Simulation summary

[r2SCAN + a Boltzmann size-effect model] YIr2Si2 [I4/mmm], (100) top surface, current along [010], single crystal with fully diffuse surfaces (remark: not checked against measurements; its bulk resistivity comes from a calculation that missed its lab check): thin-film resistivity at 295 K (5 nm thick) = 48.5 μΩ cm, thin-film resistivity at 295 K (10 nm thick) = 37.1 μΩ cm, thin-film resistivity at 295 K (20 nm thick) = 30.8 μΩ cm
[r²SCAN] fluorine incorporated in place of oxygen in an amorphous In-Zn-O network (In-to-Zn ratio of 2 to 1), at the oxygen site with four indium nearest neighbours at 2.05, 2.10, 2.20 and 2.34 Å prior to defect formation (remark: a learned potential made the glass; not checked against measurements; one site in one model): reaction energy of filling the O vacancy (negative if favourable) (from ½F2, charge 0 when empty and +1 when filled, Fermi level at the conduction band minimum) = -5.41 eV, reaction energy of filling the O vacancy (negative if favourable) (from ½F2, charge +2 when empty and +1 when filled, Fermi level at the conduction band minimum) = -3.50 eV
[r2SCAN with a full core hole] non-crystalline In–Ga–Zn oxide with [In]:[Ga]:[Zn] = 4:2:3, O atom (neighbours Ga at 1.84 Å (which has 4 O), Ga at 1.84 Å (4 O), In at 2.20 Å (6 O)), non-defective cell, melt-quench realization 3, spectrum broadened by 1 eV, photon energies calibrated using the experimental ZnO peak (remark: such values missed their lab check; a learned potential made the glass): onset of the O K-edge absorption (where the cross-section reaches 0.25 Mb) = 532.71 eV, centroid of the O K-edge absorption (over 528 to 548 eV) = 538.46 eV, peak energy of the O K-edge absorption (1st of 3 peaks) = 535.3 eV, peak energy of the O K-edge absorption (2nd of 3 peaks) = 537.6 eV, peak energy of the O K-edge absorption (3rd of 3 peaks) = 545.7 eV
[B2GP-PLYP-D3(BJ)//ωB97X-D3(BJ)] gas-phase dissociation SnCl2(NMe2) → SnCl2 + NMe2 (remark: not checked against measurements): bond dissociation energy at 0 K = 1.06 eV
[r2SCAN-D4//ωB97X-D3(BJ)] gas-phase ion-pair formation e⁻ + ZnCl(OEt) → Zn(OEt)⁺ + Cl⁻ + e⁻ (remark: not checked against measurements): thermochemical threshold energy at 0 K = 9.10 eV
[HISS + transition-state theory with r2SCAN prefactors] H at an interstitial site in amorphous Ga-Zn oxide (Ga:Zn = 1:2 at. ratio) (remark: a learned potential made the glass; the activation energy is too high, to judge by measurements): standard deviation over samples of the activation energy of the defect's diffusivity (charge +1, 100 to 400 °C) = 0.16 eV
[r2SCAN+rVV10] tetragonal (P42/nmc) HfO2 with Sr on 3.12% of the cation sites and compensating vacancies on 1.56% of the O sites, clamped to the polar phase's (111) plane at +3% biaxial strain, in its own lowest orientation, one quasi-random Hf31SrO63 cell (remark: not checked against measurements; the tetragonal cell is distorted, and is tetragonal only on average): shortest edge of the pseudocubic cell = 5.128 Å, middle edge of the pseudocubic cell = 5.141 Å, longest edge of the pseudocubic cell = 5.208 Å
[DFT-LDA] perovskite NaTaO3, (001) film at 0% biaxial strain, space group Pnma, pseudocubic axes a ≤ b (remark: the same calculation in r2SCAN+rVV10 missed its lab check; r2SCAN+rVV10 missed a lab check of how strain shifts anatase's soft mode; the soft mode is very sensitive to the pseudopotentials): soft-mode frequency along a = 100 cm-1, soft-mode frequency along b = 113 cm-1, soft-mode frequency along c = 100 cm-1, soft-mode share of the ionic permittivity along a = 0.51, soft-mode share of the ionic permittivity along b = 0.84, soft-mode share of the ionic permittivity along c = 0.36
[harmonic transition-state theory on r2SCAN+rVV10//rev-vdW-DF2] surface decomposition of MoO(OH)Cl2* to MoO2Cl2* + H* on the Si termination of Mo3Si(110) (remark: the same calculation in rev-vdW-DF2 missed its lab check on barriers): log10 of the forward rate constant in s⁻¹ (200 °C) = 0.7, log10 of the forward rate constant in s⁻¹ (300 °C) = 2.9, log10 of the forward rate constant in s⁻¹ (400 °C) = 4.4, log10 of the backward rate constant in s⁻¹ (300 °C, per site at unit coverages) = 3.1
[ωB97X-D3(BJ)] homogeneous gas reaction of RhCl(CO)2 with N2O yielding RhOCl(CO)2 and N2 by transfer of an oxygen atom: reaction entropy at 298 K and 1 bar = 9.7 J/(mol K), zero-point contribution to the reaction enthalpy = -11.2 kJ/mol
[r²SCAN] interstitial K atom in hydrogenated amorphous carbon (a-C:H) containing 36 at.% H, q = +1, mean over supercells (remark: the glass is a bond-switching model): Bader charge of K (at the start of migration) = 0.88 e, net spin moment (at the start of migration) = 0 μB, distance from K to its nearest atom (at the start of migration) = 2.65 Å, strain energy of the glass (at the start of migration) = -0.24 eV
[PBEsol ΔSCF on r2SCAN+rVV10 geometries] clean m-HfO2(001), surface O atom (bonded to 2 Hf, and to Mo of the adsorbate; 0.1 Å above the adsorbate-free surface's top heavy atom) beside intact adsorbed MoO2Cl2, 0.95 nm⁻² coverage (remark: its lab check passed, but had no case like this; the surface is metastable, as it has a lower form; partly dissociated, with a bond stretched by over 18%; at best metastable, as a reacted form is lower; a bond of the surface opens): core-level O 1s binding energy (from the vacuum level of the adsorbate-free surface, calibrated to one measured line) = 536.05 eV, core-level O 1s binding-energy shift (relative to the substrate's own line) = -0.14 eV
[PBEsol ΔSCF on r2SCAN+rVV10 geometries] clean CoSi2(111) surface with Si–Co–Si trilayer termination, C atom (bonded to O and 2 C) of intact adsorbed acetylacetone (enol), 0.91 nm⁻² coverage (remark: not checked against measurements): core-level C 1s binding-energy shift (relative to C bonded to O and 2 C in gaseous Hacac, 1.31, 1.38 and 1.49 Å from its heavy neighbours, after adding the adsorbate-free surface's work function) = -1.86 eV
[r²SCAN] bixbyite In2O3 [#206], C-F pair (CO–FO), charge state +1: Bader charge of In (one atom 1.8 Å from the defect's centre) = 1.71 e, Bader charge of In (one atom 1.9 Å from the defect's centre) = 1.72 e, Bader charge of O (mean over 2 atoms 2.5 Å from the defect's centre, the lower in value of 2 sorts there) = -1.28 e, Bader charge of O (one atom 2.5 Å from the defect's centre, the higher in value of 2 sorts there) = -1.15 e, Bader charge of In (one atom 2.5 Å from the defect's centre) = 1.95 e, Bader charge of O (one atom 3.2 Å from the defect's centre) = -1.27 e
[B2GP-PLYP-D3(BJ)//ωB97X-D3(BJ)] the gas-phase dissociation Se(tBu)Cl → SeCl + tBu (remark: not checked against measurements): bond dissociation energy at 0 K = 2.53 eV
[RPBE//rev-vdW-DF2] N2* → 2 N* on N-precovered Rh(111) (6.0 N/nm²), 1.01 nm² surface supercell (remark: the layer rearranges into a lower form than its reference; the layer has a lower arrangement that the search missed): reverse activation barrier from the separately adsorbed products = 1.79 eV
[HSE] fluorine incorporated in place of oxygen in an amorphous In-Ga-O network (In-to-Ga ratio of 1 to 1), O site, originally CN = 3 with r(O–Ga) = 1.84, 1.86 Å and r(O–In) = 2.08 Å (remark: a learned potential made the glass; not checked against measurements; one site in one model; includes a lasting rearrangement of the glass): transition level below conduction band (+1/-1) = -1.27 eV
[r2SCAN ΔSCF on r2SCAN+rVV10 geometries] bare Si(100) p(2×2) surface with tilted dimers, Hf atom (bonded to 4 I, and to 2 Si of the surface) of intact adsorbed HfI4, 0.85 nm⁻² coverage (remark: not checked against measurements; less sure for a transition metal in a compound): initial-state part of the Hf 4f7/2 shift (relative to Hf bonded to 4 I in gaseous HfI4) = -0.38 eV
[RPBE ΔSCF on r2SCAN+rVV10 geometries] Ir(111) with one fcc-bound O atom per four top-layer Ir atoms (2×2 periodicity), C atom (bonded to 3 H and Si; one of 3 alike) of intact adsorbed SiHMe3, 0.98 nm⁻² coverage (remark: its lab check passed, but had no case like this; at best metastable, as a reacted form is lower): core-level C 1s binding energy (from the Fermi level, calibrated to one measured line) = 283.91 eV
[rev-vdW-DF2] adsorbed H2 on Al/Co-terminated CoAl(110) (remark: some starts fell apart, so it may be short-lived): zero-point energy change on adsorption = 0.03 eV, net Bader charge on the adsorbate = -0.02 e, work function change on adsorption (one adsorbate per 0.91 nm²) = -0.01 eV, highest harmonic wavenumber of the adsorbate = 4266 cm-1
[r2SCAN+rVV10] perovskite-phase SrTiO3 with La occupying 1 of the Sr sites and Al occupying 1 of the Ti sites in 4 formula units, lowest arrangement found, (111) film at +2% biaxial strain, space group P1, pseudocubic axes a ≤ b ≤ c (remark: not checked against measurements; functionals disagree on how polar it is; for one orientation of the dopants; omits the quantum motion that keeps real SrTiO3 non-polar; includes local shifts around the defects): mean polar displacement of Ti along a = 0.018 Å, mean polar displacement of Ti along b = 0.044 Å, mean polar displacement of Ti along c = 0.005 Å
[optB88-vdW//rev-vdW-DF2] cyclo[CH2CHCHCHCHCHCHCH] adsorbed on Cu(111) (remark: the same calculation in rev-vdW-DF2 missed its lab check): formation energy (against CH4(g) and H2(g)) = 8.64 eV
[DFT-LDA] wurtzite AlN with C on 4.17% of the anion sites and O on 4.17% of the anion sites, stress-free, Al48C2N44O2 cell, single domain (remark: not checked against measurements): elastic constant C11 = 386 GPa, elastic constant C12 = 142 GPa, elastic constant C13 = 113 GPa, elastic constant C33 = 351 GPa, elastic constant C44 = 113 GPa
[scalar-relativistic r2SCAN] an isolated pair of neutral Zr and Tc atoms, lowest electronic state found, spin-unrestricted: expectation value of S² (0.7 Å apart) = 0.76, expectation value of S² (0.8 Å apart) = 0.76, expectation value of S² (0.9 Å apart) = 0.76, expectation value of S² (1 Å apart) = 0.75, expectation value of S² (1.1 Å apart) = 0.75, expectation value of S² (1.2 Å apart) = 0.75
[RPBE-D3//r2SCAN+rVV10] CF on β-Si3N4(0001) with surface coverages of 6.0 NH2/nm² and 6.0 NH/nm², coverage 0.67 per nm², reacted: CH2NF (with NH2 from the surface, on Si) (remark: not checked against measurements; other products may be lower): reactive adsorption energy from the gas (negative if exothermic) = -2.36 eV
[r2SCAN+rVV10] wurtzite AlN with In on 8.33% of the cation sites, (0001) film at +2% biaxial strain, one quasi-random Al44In4N48 cell, uniform polarization reversal through the layered hexagonal structure (remark: not checked against measurements): switching barrier = 326.2 meV per formula unit, energy of the reversed state relative to the start, with the dopants left in place = 0.1 meV per formula unit, spontaneous polarization (half the charge switched along c) = 123.3 μC/cm²
[RPBE//rev-vdW-DF2] HfP2 [#62] (remark: not checked against measurements): harmonic enthalpy of formation at 298 K (from solid Hf and black phosphorus) = -0.911 eV/atom
[LAK on r2SCAN geometries] InGaZnO4:Zr (R3m, 25% substitution on the Zn site, [Zr] = 3.1×10²¹ cm⁻³), Ga and Zn on separate crystal planes, periodically arranged neutral dopants, cell fixed to the undoped r2SCAN one, spin-orbit interaction omitted (remark: not checked against measurements): dopant scattering potential for electrons (rms matrix element times cell volume, between states 1.12 Å⁻¹ apart and 2.69 eV from the band edge) = 22 eV Å³
[LAK on r2SCAN geometries] low-density a-InGaZnO4 model with ρ = 5.24 g·cm⁻³, O atom (bonded to 2 In and 1 Ga at 1.84 to 2.14 Å), defect-free, melt-quenched sample 7 (remark: such values missed their lab check; a learned potential made the glass): quadrupole coupling C_Q of ¹⁷O = 4.65 MHz
[GGA-PBEsol] α-PbO2-type (TiO2)_16 cell with 1 × Ba_Ti and 1 × V_O, stress-free, lowest-energy arrangement identified (remark: the same calculation in r2SCAN+rVV10 missed its lab check; the rutile cell is partly reconstructed; the rutile cell can't hold a distortion that may lower it; the α-PbO2-type cell is partly reconstructed; these methods wrongly put other TiO2 phases below rutile; the α-PbO2-type cell's phonons weren't tested): energy relative to the rutile phase = -37.5 meV per formula unit
[r²SCAN] Gd-doped wurtzite AlN with Gd on 33.3% of cation sites, (0001) film, equibiaxial strain 0%, one SQS realization, cell contents Al32Gd16N48 (remark: the same calculation in r2SCAN+rVV10 missed its lab check): optical permittivity perpendicular to c = 5.40, optical permittivity along c = 5.44
[CCSD(T)//PBE0-D3(BJ)] gas-phase reaction AlCl3(C2H4) → AlCl3 + C2H4: bond dissociation enthalpy at 298 K = 49.1 kJ/mol